First-principles data

We ran DFT (r2SCAN) on tetragonal Nb4 O6 Sr1 in P4/mmm and found that its ε_2 at 3 eV excluding the intraband (Drude) term is 6.9 and its ε_2 at 5 eV excluding the intraband (Drude) term is 5.3.

We ran DFT (r2SCAN) on monoclinic Ag4 Au3 Sn2 in C2/m and found that its ε_2 at 0.5 eV excluding the intraband (Drude) term is 108, its ε_2 at 0.75 eV excluding the intraband (Drude) term is 69, its ε_2 at 1 eV excluding the intraband (Drude) term is 41, its ε_2 at 1.25 eV excluding the intraband (Drude) term is 28, its ε_2 at 1.5 eV excluding the intraband (Drude) term is 22 and its ε_2 at 2 eV excluding the intraband (Drude) term is 13.

We ran DFT (r2SCAN) on orthorhombic Ir1 Nb1 Pt1 Ti1 in Pmmm and found that its ε_2 at 0.5 eV excluding the intraband (Drude) term is 48, its ε_2 at 0.75 eV excluding the intraband (Drude) term is 28, its ε_2 at 1 eV excluding the intraband (Drude) term is 17, its ε_2 at 1.25 eV excluding the intraband (Drude) term is 15, its ε_2 at 1.5 eV excluding the intraband (Drude) term is 20 and its ε_2 at 2 eV excluding the intraband (Drude) term is 29.

We ran r2SCAN+rVV10 on monoclinic H1 Mo1 S1 in P2_1/m and found that its ε_2 at 3 eV excluding the intraband (Drude) term is 8.2 and its ε_2 at 5 eV excluding the intraband (Drude) term is 7.4.

We ran DFT (r2SCAN) on hexagonal Au1 Cd1 La1 in P-62m and found that its ε_2 at 0.5 eV excluding the intraband (Drude) term is 67, its ε_2 at 0.75 eV excluding the intraband (Drude) term is 41, its ε_2 at 1 eV excluding the intraband (Drude) term is 25, its ε_2 at 1.25 eV excluding the intraband (Drude) term is 21, its ε_2 at 1.5 eV excluding the intraband (Drude) term is 27 and its ε_2 at 2 eV excluding the intraband (Drude) term is 17.

We ran DFT (r2SCAN) on orthorhombic Mo1 Ni1 Pt2 in Pmmn and found that its ε_2 at 3 eV excluding the intraband (Drude) term is 27 and its ε_2 at 5 eV excluding the intraband (Drude) term is 8.9.

We ran r2SCAN+rVV10 on rhombohedral Br1 H1 Pa1 Se1 in R3m and found that its ε_2 at 3 eV excluding the intraband (Drude) term is 3.7 and its ε_2 at 5 eV excluding the intraband (Drude) term is 3.7.

We ran DFT (r2SCAN) on monoclinic Ag2 F5 in C2/c and found that its ε_2 at 0.5 eV excluding the intraband (Drude) term is 11, its ε_2 at 0.75 eV excluding the intraband (Drude) term is 15, its ε_2 at 1 eV excluding the intraband (Drude) term is 14, its ε_2 at 1.25 eV excluding the intraband (Drude) term is 10, its ε_2 at 1.5 eV excluding the intraband (Drude) term is 7.1 and its ε_2 at 2 eV excluding the intraband (Drude) term is 3.9.

We ran r2SCAN+U on cubic Cu3 O12 Rh4 Sr1 in Im-3 and found that its ε_2 at 3 eV excluding the intraband (Drude) term is 8.8 and its ε_2 at 5 eV excluding the intraband (Drude) term is 5.6.

We ran DFT (r2SCAN) on Mg3Pt12Si in P4/mmm and found that its ε_2 at 3 eV excluding the intraband (Drude) term is 14 and its ε_2 at 5 eV excluding the intraband (Drude) term is 6.3.

We ran DFT (r2SCAN) on ZrPd2Zn3 in P6/mmm and found that its ε_2 at 0.5 eV excluding the intraband (Drude) term is 75, its ε_2 at 0.75 eV excluding the intraband (Drude) term is 39, its ε_2 at 1 eV excluding the intraband (Drude) term is 26, its ε_2 at 1.25 eV excluding the intraband (Drude) term is 24, its ε_2 at 1.5 eV excluding the intraband (Drude) term is 25 and its ε_2 at 2 eV excluding the intraband (Drude) term is 16.

When tetragonal Au4 Ca2 Ga3 In1 in P-4m2 is calculated with DFT (r2SCAN), the ε_2 at 3 eV excluding the intraband (Drude) term is 5.4 and the ε_2 at 5 eV excluding the intraband (Drude) term is 6.0.